Simulation summary

Compound  Space group  Case  Functional  Result
CSe2  Cmce  at 4 GPa  SCAN0  theoretical lowest direct bandgap 2.848 eV
Y2NiPtGa4Al8  I4/mmm  -  SevenNet-l3i5 (machine-learned potential)  compression modulus 98 GPa